At the r2SCAN+rVV10 level, a Hf atom (in Cl3H2HfO3Si; bonded to O and 3 Cl, and to O of the surface) of the adsorbed product of the step Si-O-H* + HfCl4 → Si-O-HfCl3* + HCl (earlier: SiCl4 binds at O-H and loses Cl as HCl, then H2O replaces the grafted group's Cl with OH, releasing HCl (three times)) on silanol-terminated SiO2 (α-cristobalite, (101) face) with 4.9 single ≡Si–OH sites per nm² (coverage 0.61 per nm²) (remark: the product may have lower forms) shows a Hf–O bond length of 1.90 Å, a d_min(Hf–Cl) of 2.33 Å, a longest Hf–Cl bond length of 2.40 Å, a Hf–O(surf) bond length of 2.31 Å and a height h above the top non-H atom of the adsorbate-free slab of 2.2 Å.

At the r2SCAN+rVV10 level, a Hf atom (in C7H12HfNO; bonded to O, N and 5 C, and to 2 O of the surface) of the adsorbed product of the step O-Hf(C5H5)(NMe2)2* + H2O → O-Hf(C5H5)(NMe2)(OH)* + HNMe2 (earlier: HfCp(NMe2)3 binds at O-H and loses NMe2 as HNMe2) on (-111)-oriented monoclinic ZrO2 after surface hydroxylation (4.5 × 10¹⁴ OH/cm² in bridging sites) (coverage 0.75 per nm²) (remark: the product may have lower forms) shows a Hf–O bond length of 2.09 Å, a Hf–N bond length of 2.18 Å, a d_min(Hf–C) of 2.55 Å, a longest Hf–C bond length of 2.56 Å, a min. Hf-O bond length (to surface) of 1.94 Å and a longest Hf–O(surf) bond length of 2.17 Å.

According to r2SCAN+rVV10, a Hf atom (in C13H17HfO; bonded to O and 10 C, and to N of the surface) of the adsorbed product of the step N-H* + Hf(MeCp)2Me(OMe) → N-Hf(MeCp)2(OMe)* + CH4 on β-Si3N4(0001) (6.0 NH2/nm², 6.0 NH/nm²) (coverage 0.67 per nm²) (remark: the product may have lower forms) has a Hf–O bond length of 1.96 Å, a d_min(Hf–C) of 2.50 Å, a longest Hf–C bond length of 2.63 Å, a Hf–N(surf) bond length of 2.08 Å and a height h above the top non-H atom of the adsorbate-free slab of 2.2 Å.